Calculated properties

* Nb4WMo5 (P4/mmm), (110) surface, 6.8 Å film: r2SCAN+SOC density of states within about 0.2 eV of the Fermi level 1.104 states/eV per atom
* AgOF (C2/m): r²SCAN density of states within about 0.2 eV of the Fermi level 0.728 states/eV per atom
* Ni3Mo (Pmmn), (001) face, slab thickness = 4.4 Å: r²SCAN density of states within about 0.2 eV of the Fermi level 0.664 states/eV per atom
* Pt4BaSi4 (I4/m), (100) face, slab thickness = 8.4 Å: GGA-PBEsol density of states within about 0.2 eV of the Fermi level 0.342 states/eV per atom
* Bi3Se3O (P63/m), (0001) face, slab thickness = 6.0 Å: GGA-PBEsol density of states within about 0.2 eV of the Fermi level 0.693 states/eV per atom
* Al5NiCo2Ru2 (Amm2), (010) face, slab thickness = 8.1 Å: r2SCAN+rVV10 density of states within about 0.2 eV of the Fermi level 0.471 states/eV per atom, spin polarisation near the Fermi level 14.36 %, largest spin moment on one atom 1.426 μB
* Au7Ag2In2 (C2/m), (110) surface, 18.6 Å film: HISS density of states within about 0.2 eV of the Fermi level 0.240 states/eV per atom
* Ni2Co2Ru3 (Cm), (010) face, slab thickness = 6.4 Å: BEEF-vdW density of states within about 0.2 eV of the Fermi level 1.538 states/eV per atom, spin polarisation near the Fermi level -11.08 %, largest spin moment on one atom 1.637 μB
* InCu3Au2 (P-62m), (10-10) face, slab thickness = 8.5 Å: r²SCAN density of states within about 0.2 eV of the Fermi level 0.326 states/eV per atom
* AlMoTaTi (P4mm), (110) face, slab thickness = 6.9 Å: GAM density of states within about 0.2 eV of the Fermi level 0.995 states/eV per atom
* Ni3Si (I4/mmm), (100) face, slab thickness = 5.2 Å: HSE03 density of states within about 0.2 eV of the Fermi level 0.779 states/eV per atom
* MoNb2Se6 (C2/m), atomically thin sheet, 2L: r²SCAN density of states within about 0.2 eV of the Fermi level 0.278 states/eV per atom
* Mo3TaTi2 (P4mm), (110) face, slab thickness = 6.7 Å: HSE density of states within about 0.2 eV of the Fermi level 0.626 states/eV per atom
* BaZn2InSn (P4/nmm), (100) surface, 7.0 Å film: vdW-DF-C09 density of states within about 0.2 eV of the Fermi level 0.454 states/eV per atom
* RhFeSe2 (P-4m2), atomically thin sheet, 3L: r2SCAN+rVV10 density of states within about 0.2 eV of the Fermi level 0.412 states/eV per atom
* Zr5Te4 (I4/m), (001) face, slab thickness = 5.7 Å: DFT-LDA density of states within about 0.2 eV of the Fermi level 0.939 states/eV per atom
* CuPt4 (I4/m), (110) face, slab thickness = 12.9 Å: MS-B86bl density of states within about 0.2 eV of the Fermi level 1.324 states/eV per atom
* Ni6SbTe2 (I4mm): HSE density of states within about 0.2 eV of the Fermi level 0.373 states/eV per atom
* CuAu (Pm-3m): r²SCAN density of states within about 0.2 eV of the Fermi level 0.290 states/eV per atom, mean Fermi velocity 11.29 10⁵ m/s
* Sn2Ti2Sc2O (I4/mmm), (100) face, slab thickness = 8.2 Å: GGA-PBEsol density of states within about 0.2 eV of the Fermi level 1.192 states/eV per atom
* NiRuY2 (Fm-3m): WC density of states within about 0.2 eV of the Fermi level 0.572 states/eV per atom, mean Fermi velocity 3.945 10⁵ m/s
* Pd2Te, (001) surface slab, thickness of about 12 Å, with substitution of the outermost Pd by Ag: SCAN+rVV10 density of states within about 0.2 eV of the Fermi level 0.491 states/eV per atom
* 2H-Ag, (10-11) face, slab thickness = 10.9 Å: PBEsol+D3(BJ) density of states within about 0.2 eV of the Fermi level 0.300 states/eV per atom
* Zn2BaSb2 (P4/nmm), (100) face, slab thickness = 7.6 Å: HSE density of states within about 0.2 eV of the Fermi level 0.419 states/eV per atom